Computed values

| formula | space group | system | method | remark | E$_{vac}$ − E$_{VBM}$ [eV] |
|---|---|---|---|---|---|
| S$_3$TeW$_2$ | No. 10 | two-dimensional structure, layer count 1 | r2SCAN+D3(BJ) | doubtful | 5.00 |
| HgNO3I | Pnma | sheet, 1 layer | r2SCAN+D3(BJ) | - | 6.87 |
| SSeSn | - | neutral Sn monovacancy (next to 4 S and 2 Se) in a sheet, 24 atoms per supercell | HSE | - | 6.15 |
| (11$\bar{2}$0)-oriented As$_4$HgIn$_4$Se surface | No. 160 | slab thickness = 6.5 Å | HSE | - | 5.42 |
| (110)-oriented CoH$_6$Rb$_3$ surface | No. 225 | slab thickness = 11.9 Å | DFT-LDA | - | 2.68 |
| (100)-oriented Mg$_3$MnO$_4$ surface | No. 139 | slab thickness = 8.5 Å | BEEF-vdW | not the ground state | 2.63 |
| (010)-oriented InSb$_2$Se surface | No. 2 | slab thickness = 13.9 Å | MS-PBEl | - | 4.79 |
| Ag2SiSeTe2 | Cmc21 | (010) surface, 3.7 Å film | GGA-PBEsol | - | 5.15 |
| (100)-oriented Ga$_4$InP$_4$Sb surface | No. 44 | slab thickness = 6.0 Å | HSE | - | 5.61 |
| AsSbY$_2$ | - | thin film exposing the (11$\bar{2}$0) face, thickness: approx. 8 Å, indexing: ordered cell | r²SCAN | - | 3.99 |
| KMnF4 | P21/c | (010) surface, 11.5 Å film | PBEsol+U | - | 6.11 |
| In5P4Sb | - | (010) film, about 11 Å thick ({110} on the underlying cubic axes) | HSE | - | 4.99 |